Calculated properties

Si2H6* → 2 SiH3* over Si-terminated tetragonal MoSi2(112) bearing 19.4 Mo atoms/nm², 1.24 nm² cell | harmonic transition-state theory on optB88-vdW//rev-vdW-DF2 (remark: the same calculation in rev-vdW-DF2 missed its lab check on clean surfaces' barriers; the surface itself rearranges; the layer rearranges into a lower form than its reference; the path may rise further; only an estimate, as no saddle converged; further bonds break past the saddle) | base-10 logarithm of the reactive sticking coefficient at 300 °C: 0.0
diamond cubic silicon [No. 227], Cr(i)-In(Si), charge +1, spin 2, about Cs symmetry, nucleus: Si with 3 Si at 2.34 to 2.37 Å, 1 In at 2.58 Å and 1 Cr at 2.85 Å, 2.85 Å from the atom with the most spin | DD-PBE0 on HSE06 geometries (remark: the isotropic part lacks core polarization) | A_iso(²⁹Si): -4.36 MHz | anisotropic ²⁹Si hyperfine constant b (A∥ = a + 2b): -2.06 MHz
uncovered (10-10) surface of hexagonal wurtzite-type ZnO, ordered monolayer of the alcohol C4H10O (R-OH → RO* + H*, R = butyl, H* on a surface anion), 4.47 molecules per nm², 3 per cell | optB88-vdW on rev-vdW-DF2 geometries (remark: this kind of calculation missed its lab check; such changes were mostly too negative; protons moved, so the layer isn't quite the equation's product) | ΔΦ (vacuum level shift, no band bending): -1.23 eV
breakdown of Hf(NH3)I4 already adsorbed on Hf/N-terminated HfN(100) into HfI4* and NH3* | RPBE//rev-vdW-DF2 (remark: this method puts whole depositions too far uphill) | energy change of the surface reaction, each species adsorbed on its own: -0.01 eV
zincblende SiGe [No. 216], Cu(Si) defect, an ordered alloy, net spin 0 μB at charge -1 and 1 μB at charge -2 | HISS (remark: the spin is unsure) | total mass-weighted distortion ΔQ (-1/-2): 1.74 amu^½ Å | maximum atomic displacement between charge states -1 and -2: 0.07 Å
(111)-oriented polar orthorhombic Hf0.5Zr0.5O2 (space group Pca2_1) between short-circuited (0001)-oriented ruthenium electrodes, 6 cation planes thick, ordered alloy, hcp Ru strained to fit the film, abrupt single-domain model, polarization counted from cubic fluorite, with Zn in place of all the outermost cations and 1 O removed for each outermost cation at its top interface, polarized toward the top interface | r2SCAN+rVV10 (remark: not checked against measurements) | Φn(top interface) − Φn(stoichiometric top interface): 0.58 eV
gas-phase reaction Hf(MeCp)2(CH3)2 + cyclo[OSiH2OSiH2] → Hf(OSiH2OSiH2(cyclo[C(CH3)CHCHCHCH]))(MeCp)(CH3)2, second reactant: a molecular model of a siloxane ring of two Si; surface modeled: silica | transition-state theory with Eckart tunneling on PW6B95-D3(BJ)//ωB97X-D3(BJ) (remark: not checked against measurements; part of the path wasn't followed, so the barrier may be higher) | decadic logarithm of the reaction rate constant in cm³ per molecule per second at 100 °C in the high-pressure limit: -27.1 | decadic logarithm of the reaction rate constant in cm³ per molecule per second at 200 °C in the high-pressure limit: -24.6 | decadic logarithm of the reaction rate constant in cm³ per molecule per second at 300 °C in the high-pressure limit: -23.0 | decadic logarithm of the reaction rate constant in cm³ per molecule per second at 400 °C in the high-pressure limit: -21.8
purple gold (AuAl2) [No. 225], vacancy-mediated migration of Rh, on Al's site, paired with a vacancy of Al | DFT (r2SCAN) (remark: this method missed its lab check) | Ea for diffusion at constant cv: 0.80 eV
MgO [Fm-3m], Sc on Mg's site next to interstitial H, charge 0, C3v symmetry, local vibrational mode: the highest of 2 | RPBE at r2SCAN's lattice | ω_harm: 1928 cm-1
clean Ir(111), Si atom (bonded to 2 Cl, and to 3 Ir of the surface) of intact adsorbed SiCl2, coverage 0.98 per nm² | r2SCAN+rVV10 (remark: at best metastable, as a reacted form is lower) | smallest bond length d(Si–Cl): 2.04 Å | distance from Si to its farthest bonded Cl neighbor: 2.16 Å | shortest Si(adsorbate)–Ir(surface) bond length: 2.30 Å | Si-Ir bond length to surface (max): 2.89 Å | vertical position with respect to the top non-H surface atom prior to adsorption: 1.9 Å
the aqueous oxidation of the Si-As bond of SiH2(OH)-AsH2 (a cluster model of arsenic-doped silicon) by H2O2 with HF, 3 further explicit waters, etchant at 1 mol/L, its parts already together, a second alternative to the lowest path found, multistep oxidation | LC-ωPBE-D3(BJ)/SMD//B3LYP-D4 (remark: this method missed its lab check) | Gibbs free energy of activation ΔG‡ at 25 °C for the greatest climb from the reactants or any previously reached minimum: 135.6 kJ/mol
diffusion of the interstitial C along the coincidence interface of Al3Sc(111) with Ru(0001), matched at 3:13 surface cells, rotated by 16.1°, Ru strained by 2.7% and 2.7% | RPBE (remark: the same calculation in r2SCAN missed its lab check; an idealized interface) | ΔEm ([10-1]): 1.41 eV | ΔEm ([-12-1]): 1.41 eV | lowest-direction migration energy relative to bulk: -0.34 eV | migration barrier in the easiest direction minus the bulk's, plus the segregation energy: -0.89 eV